[ωB97M-V//ωB97X-D3(BJ)] loss of Cl⁻ from MoCl5(NH2) on gas-phase electron attachment to leave neutral MoCl4(NH2) (remark: not checked against measurements; far from the other functionals): 0 K thermochemical limit for the reaction = -2.72 eV
[r2SCAN with semicore states] a-In–Ga–Zn–O with cation ratio In:Ga:Zn = 10:1:1, O atom (bonded to 2 In and 1 Ga at 1.84 to 2.08 Å), defect-free, melt-quenched sample 4 (remark: such values missed their lab check; a learned potential made the glass): ¹⁷O NMR quadrupolar coupling parameter C_Q = 5.86 MHz
[rev-vdW-DF2//r2SCAN+rVV10] bare Cu(111) slab, inhibitor layer of methanethiol (bound by MeSH → CH3S* + ½ H2), 1.48 nm² periodic slab model (remark: r2SCAN+rVV10 missed its lab check on layers' densities and losses): saturation coverage θ_sat (filled until no sites remain or further molecules gain over 0.9 eV less than the first) = 6.1 molecules per nm²
[r²SCAN] β-Ga2O3 (C2/m) with 4.17% W occupancy of the Ga sublattice (N_W = 1.6×10²¹ cm⁻³), periodic array of neutral dopants, site beside 6 O, at the undoped r2SCAN lattice, a competing form, site symmetry m (remark: not checked against measurements): energy relative to the preferred form with site symmetry m = 1.09 eV, average distance from W to its nearest neighbors = 2.045 Å, shortest bond length around W = 1.937 Å, largest distance from W to a nearest neighbor = 2.138 Å, displacement of the W atom from its ideal lattice site = 0.02 Å
[harmonic transition-state theory on RPBE//rev-vdW-DF2] reaction cyclo[CH2CH2CH2CH2CH2]* → cyclo[CH2CH2CH2CH2CH]* + H* on Si-terminated C49-TiSi2(021) (axes a < c < b): log₁₀(k_−1/s⁻¹), reverse step, per site with θ = 1 for each reacting adsorbate, T = 300 °C = -1.1, log10 of the reactive uptake coefficient per gas-surface collision at T = 300 °C = -18.9
[HSE] alpha-Al2O3 (R-3c, no. 167), Ar at an interstitial site (remark: the carriers may be the host's own; a lower state may be missing; the host's gap may be too narrow; this method missed its lab check): ε(0/-2) − Ev = 7.74 eV, Ec − ε(0/-2) = 0.37 eV
[PBEsol ΔSCF on r2SCAN+rVV10 geometries] H–Si(100)(2×1) with one Si–H bond per dimer atom, surface Si atom (bonded to H and 2 Si, and to Si of the adsorbate; 0.6 Å above the adsorbate-free surface's top heavy atom) beside reacted SiCl2 (inserted into a surface Si-Si bond), surface coverage 0.85 nm⁻² (remark: its lab check passed, but had no case like this; other products may be lower): Si 2p3/2 BE (vs. E_vac of the adsorbate-free surface, one-point calibration to experiment) = 104.12 eV, Si 2p3/2 binding energy shift relative to the substrate peak = 0.13 eV
[r2SCAN on r2SCAN+rVV10 geometries] bare Ir(111), P atom (in ClP; bonded to Cl, and to 3 Ir of the surface) of reacted PCl3 (split into ClP (on Ir) and 2 × Cl (on Ir)), coverage 0.98 per nm² (remark: other products may be lower): P Bader charge (ground state) = 0.76 e, Q_Bader of P (final state, incl. core-hole charge) = 0.07 e, adsorbate Bader electron gain in the core-hole state (overstates charge transfer) = 1.41
[r2SCAN+rVV10] bare SrO-terminated tetragonal SrTiO3(001), etch step *OH + *OH → *O + H2O(g) (H2O forming from OH and a neighbouring OH; once the site has reacted with 2 HCl), in-plane supercell area: 1.21 nm2 (remark: not checked against measurements; a higher saddle may lie on the way; the initial surface may have a lower form; the product is barely a minimum; the saddle covers only a later part of the step; the saddle covers only part of the step): ETS − E_products(ads) = 0.01 eV
[ωB97M-V//r2SCAN+rVV10] F2 adsorbed on hydroxylated α-cristobalite SiO2(101) with 4.9 single Si–OH groups per nm², coverage 0.61 per nm², reacted: split into F (on Si) and OHF (with OH from the surface, unbound), 1 F-F bond opened (remark: the same calculation in r2SCAN+rVV10 missed its lab check; other products may be lower): reactive adsorption energy E_ads vs. gas-phase adsorbate (more negative = stronger binding) = -2.13 eV
[GGA-PBEsol] hydroxylated monoclinic HfO2(-111), with 2.3 terminal OH and 2.3 bridging OH per nm², band of the O-H stretch of hydrogen-bonded OH bonded to two Hf (the lower in wavenumber of 2 such; one mode per cell) at the reacting site before the step (O)2HfCl2* + H2O → (O)2HfCl(OH)* + HCl (earlier: HfCl4 binds at O-H and loses Cl as HCl, then the grafted group loses Cl as HCl to another O-H), 1.3 nm² cell (remark: such values missed their lab check in r2SCAN+rVV10): harmonic frequency ω = 2723 cm-1
[ωB97M-V//ωB97X-D3(BJ)] gas-phase dissociative electron attachment e⁻ + AlF3(PMe3) → AlF2(PMe3) + F⁻ (remark: not checked against measurements): 0 K thermochemical limit for the reaction = 3.81 eV